Within RPBE//rev-vdW-DF2, the reaction CHCHCHC* → CHCHC* + CH* on Al/Cu-terminated θ-CuAl2(101) is found to have an activation barrier from the adsorbed reactant of 1.58 eV.

CH3CH(CH3)OH(ads) → CH3CH(CH2)OH(ads) + H(ads) on acetylacetonate-covered Rh(111) (1.9 ligands/nm²) (1.57 nm² cell, acac: acetylacetonate) was studied in RPBE//rev-vdW-DF2 (remark: the reactant is unbound in this method, so this means little), where its activation barrier from the adsorbed reactant equals 0.97 eV.

Within rev-vdW-DF2, the reaction RuOF4* → RuF4* + O* on Ru(0001) precovered with 5.9 CH3 per nm² (1.02 nm² cell) (remark: this method missed its lab check on clean surfaces' barriers) is found to have an activation barrier from the adsorbed reactant of 0.18 eV and an energy of the transition state less that on the clean surface, both relative to the gas of 0.39 eV.

Within r2SCAN+rVV10//rev-vdW-DF2, *MoF6 → *MoF5 + *F on CO*-precovered Mo(110), 10.7 CO* nm⁻² (lateral cell area: 1.12 nm²) (remark: the same calculation in rev-vdW-DF2 missed its lab check on clean surfaces' barriers) is found to have an activation barrier from the adsorbed reactant of 0.25 eV.

the reaction CF2* → CF* + F* on Ir(100) was studied in RPBE//rev-vdW-DF2, where its activation barrier from the adsorbed reactant equals 0.53 eV.

the reaction TiF4* → TiF3* + F* on Si-terminated C54-TiSi2(111) precovered with 17.6 H per nm² (1.36 nm² cell) was studied in rev-vdW-DF2 (remark: this method missed its lab check on clean surfaces' barriers; the surface itself rearranges; the layer has a lower arrangement that the search missed; the layer rearranges into a higher form than its reference, and a lower one may exist; the search may have missed a lower arrangement of the layer; may include a further rebuilding of the surface), where its activation barrier from the adsorbed reactant equals 0.92 eV.

Within r2SCAN+rVV10//rev-vdW-DF2, the reaction Ru(chd)(CO)3* → Ru(chd)(CO)2* + CO* on Al-terminated RuAl(100) precovered with 16.1 H per nm² (1.61 nm² cell, chd: 1,3-cyclohexadiene) (remark: the same calculation in rev-vdW-DF2 missed its lab check on clean surfaces' barriers; the saddle has no imaginary mode on a rigid slab; the saddle is mainly another motion than the bond's breaking; the top lies below the separated reactants or products) is found to have an activation barrier from the adsorbed reactant of -0.38 eV, an energy of the transition state relative to the gas-phase reactant of -2.51 eV and an energy of the transition state less that on the clean surface, both relative to the gas of -1.62 eV.